DFT results

## hexagonal NbSi2 in P6222, Hf dissolved, chemical potentials bounded by the elemental phases or spontaneous vacancy formation, competing compounds not considered
PBEsol on r2SCAN geometries results
remark: the same calculation in r2SCAN missed its lab check; this route is in doubt
activation energy for Nb-vacancy-mediated diffusion at equilibrium under Nb-rich conditions, referenced to the most stable site: 8.67 eV
equilibrium activation energy for diffusion by the Nb vacancy mechanism, relative to its most stable site (Si-rich limit): 6.70 eV

## trigonal Nb2N in P-31m, Cd dissolved, chemical potentials bounded by the elemental phases or spontaneous vacancy formation, competing compounds not considered
PBEsol on r2SCAN geometries results
remark: the same calculation in r2SCAN missed its lab check
activation energy for Nb-vacancy-mediated diffusion at equilibrium under Nb-rich conditions, referenced to the most stable site: 6.26 eV
equilibrium activation energy for diffusion by the Nb vacancy mechanism, relative to its most stable site (N-rich limit): 4.65 eV

## tetragonal Nb4N3 in I4/mmm, In dissolved, chemical potentials bounded by the elemental phases or spontaneous vacancy formation, competing compounds not considered
PBEsol on r2SCAN geometries results
remark: the same calculation in r2SCAN missed its lab check; this route is in doubt
activation energy for Nb-vacancy-mediated diffusion at equilibrium under Nb-rich conditions, referenced to the most stable site: 5.41 eV
equilibrium activation energy for diffusion by the Nb vacancy mechanism, relative to its most stable site (N-rich limit): 3.37 eV

## NbN in P-6m2, dissolved Sc, rich limits set by the pure elements or spontaneous vacancies, ignoring other compounds
RPBE on r2SCAN geometries results
remark: the same calculation in r2SCAN missed its lab check
activation energy for Nb-vacancy-mediated diffusion at equilibrium under Nb-rich conditions, referenced to the most stable site: 5.50 eV
equilibrium activation energy for diffusion by the Nb vacancy mechanism, relative to its most stable site (N-rich limit): 3.59 eV